Compound; Symmetry; Theory; Result
tetragonal GaMnCo2; P4/mmm; r²SCAN+SOC; "orbital moment of Co for c-axis magnetisation 0.015 μB; orbital moment of Mn for c-axis magnetisation 0.019 μB; Mn orbital magnetic moment (spin quantization axis along a) 0.017 μB"
rhombohedral VBSe3; R-3; r²SCAN+SOC; Se orbital magnetic moment (spin quantization axis along a) 0.006 μB
tetragonal Ni2MnNb; P4/mmm; r²SCAN+SOC; "orbital moment of Mn for c-axis magnetisation 0.013 μB; Nb orbital magnetic moment (spin quantization axis along a) -0.008 μB; Mn orbital magnetic moment (spin quantization axis along a) 0.009 μB"
monoclinic Rh2MnK2S6; C2/m; r²SCAN+SOC; "Mn orbital moment for magnetization along [0.40 0.40 1] 0.001 μB; Mn orbital moment for magnetization along [−0.11 1 −0.88] 0.004 μB"
monoclinic Pt2Pd2Ni5; C2/m; r²SCAN+SOC; "Pd orbital moment for magnetization along [1 0 −0.57] 0.013 μB; Pt orbital moment for magnetization along [1 0 −0.57] 0.123 μB; Pd orbital moment for magnetization along [0.30 0 1] 0.013 μB; Pt orbital moment for magnetization along [0.30 0 1] 0.119 μB"
rhombohedral InFeBi2O6; R3; r²SCAN+SOC; "Fe orbital moment for magnetization along [0.16 0.29 1] 0.017 μB; Fe orbital moment for magnetization along [−0.05 1 −0.03] 0.016 μB"
rhombohedral RuFe3Sc2; R-3m; r²SCAN+SOC; "orbital moment of Fe for c-axis magnetisation 0.046 μB; orbital moment of Ru for c-axis magnetisation 0.025 μB; Fe orbital magnetic moment (spin quantization axis along a) 0.048 μB; Ru orbital magnetic moment (spin quantization axis along a) 0.011 μB"
trigonal Mn2PS6; P-31m; r²SCAN+SOC; "orbital moment of Mn for c-axis magnetisation 0.010 μB; orbital magnetic moment of manganese with spins along [1 −1 0] 0.008 μB"
tetragonal RuFeHfSc; P4mm; r²SCAN+SOC; "orbital moment of Sc for c-axis magnetisation 0.004 μB; orbital moment of Hf for c-axis magnetisation -0.023 μB; Sc orbital magnetic moment (spin quantization axis along a) -0.007 μB; Hf orbital magnetic moment (spin quantization axis along a) -0.026 μB"
monoclinic Mn2CoTe4; C2/m; r²SCAN+SOC; "Mn orbital moment for magnetization along [1 0 0.90] 0.038 μB; Mn orbital moment for magnetization along [0.03 0 1] 0.047 μB"
MnFe6Ge6; P6/mmm; r²SCAN+SOC; "orbital moment of Mn for c-axis magnetisation 0.022 μB; orbital moment of Fe for c-axis magnetisation 0.056 μB; Mn orbital magnetic moment (spin quantization axis along a) 0.022 μB; Fe orbital magnetic moment (spin quantization axis along a) 0.050 μB"
cubic TiFeLaSrO6; F-43m; r²SCAN+SOC; "orbital magnetic moment of iron with spins along [1 −1 1] 0.015 μB; orbital magnetic moment of iron with spins along [110] 0.015 μB"
tetragonal Fe4VHf3; P4/mmm; r²SCAN+SOC; orbital moment of V for c-axis magnetisation -0.019 μB
tetragonal Pt9Ni2Co; P4/mmm; r²SCAN+SOC; "orbital moment of Co for c-axis magnetisation 0.055 μB; orbital moment of Ni for c-axis magnetisation -0.005 μB; Co orbital magnetic moment (spin quantization axis along a) 0.059 μB; Ni orbital magnetic moment (spin quantization axis along a) -0.003 μB"
tetragonal Pt4Pd4Mn; I4/mmm; r²SCAN+SOC; "orbital moment of Mn for c-axis magnetisation 0.027 μB; orbital moment of Pd for c-axis magnetisation 0.015 μB; orbital moment of Pt for c-axis magnetisation 0.058 μB; orbital magnetic moment of manganese with spins along [110] 0.029 μB; orbital magnetic moment of palladium with spins along [110] 0.012 μB; orbital magnetic moment of platinum with spins along [110] 0.068 μB"
tetragonal GdOAt; P4/nmm; r²SCAN+SOC; "orbital moment of Gd for c-axis magnetisation 0.022 μB; orbital moment of At for c-axis magnetisation 0.006 μB; orbital magnetic moment of gadolinium with spins along [110] 0.020 μB; orbital magnetic moment of astatine with spins along [110] 0.005 μB"
tetragonal AuMn2; I4/mmm; r²SCAN+SOC; "orbital moment of Mn for c-axis magnetisation 0.007 μB; Mn orbital magnetic moment (spin quantization axis along a) -0.004 μB"
cubic CuNiCoTi; F-43m; r²SCAN+SOC; Ni orbital magnetic moment (spin quantization axis along a) 0.020 μB
tetragonal RhNi2Mn; P4/mmm; r²SCAN+SOC; "orbital moment of Mn for c-axis magnetisation 0.027 μB; orbital moment of Rh for c-axis magnetisation 0.003 μB; Mn orbital magnetic moment (spin quantization axis along a) 0.019 μB; Ni orbital magnetic moment (spin quantization axis along a) 0.040 μB; Rh orbital magnetic moment (spin quantization axis along a) 0.007 μB"
orthorhombic Co3TaSc2; Cmmm; r²SCAN+SOC; "orbital moment of Sc for c-axis magnetisation -0.012 μB; orbital moment of Ta for c-axis magnetisation 0.032 μB; μ_orb of Sc (spins ∥ b) -0.012 μB; μ_orb of Ta (spins ∥ b) 0.008 μB"
Cu4CoS4; I-42m; r²SCAN+SOC; Co orbital moment for magnetization along [0 1 −0.48] 0.085 μB
tetragonal NiCoFe2N; P4/mmm; r²SCAN+SOC; Ni orbital magnetic moment (spin quantization axis along a) 0.011 μB
rhombohedral Sn2Cr3V3; R32; r²SCAN+SOC; "orbital magnetic moment of vanadium with spins along [4 −4 1] -0.022 μB; orbital magnetic moment of chromium with spins along [4 −4 1] -0.009 μB; orbital magnetic moment of chromium with spins along [110] -0.010 μB"
tetragonal GaZn2Rh4Fe; P4/mmm; r²SCAN+SOC; "orbital moment of Fe for c-axis magnetisation 0.062 μB; orbital moment of Rh for c-axis magnetisation 0.014 μB; Fe orbital magnetic moment (spin quantization axis along a) 0.054 μB; Rh orbital magnetic moment (spin quantization axis along a) 0.016 μB"
tetragonal NbTi2Sc; P4/mmm; r²SCAN+SOC; "orbital moment of Ti for c-axis magnetisation -0.024 μB; Ti orbital magnetic moment (spin quantization axis along a) -0.020 μB"
orthorhombic IrCoGe; Pnma; r²SCAN+SOC; "orbital moment of Co for c-axis magnetisation 0.039 μB; orbital moment of Ir for c-axis magnetisation -0.012 μB; μ_orb of Co (spins ∥ b) 0.056 μB; μ_orb of Ir (spins ∥ b) -0.008 μB"
tetragonal Ag2Pd5Mn; I4/mmm; r²SCAN+SOC; "orbital moment of Mn for c-axis magnetisation 0.015 μB; Mn orbital magnetic moment (spin quantization axis along a) 0.015 μB"
tetragonal Pt5Ni4; I4/mmm; r²SCAN+SOC; "orbital moment of Ni for c-axis magnetisation 0.014 μB; Ni orbital magnetic moment (spin quantization axis along a) -0.001 μB"
Fe3GaN; Cmcm; r²SCAN+SOC; "Ga orbital magnetic moment (spin quantization axis along a) -0.001 μB; μ_orb of Ga (spins ∥ b) -0.003 μB"
orthorhombic Co2LaBC; Cmcm; r²SCAN+SOC; "μ_orb of B (spins ∥ b) -0.003 μB; B orbital magnetic moment (spin quantization axis along a) -0.003 μB"
tetragonal Pd9RhMg2; P4/mmm; r²SCAN+SOC; "orbital moment of Rh for c-axis magnetisation 0.103 μB; orbital magnetic moment of rhodium with spins along [110] 0.124 μB"
tetragonal IrRhV2; P4/mmm; r²SCAN+SOC; orbital moment of V for c-axis magnetisation 0.005 μB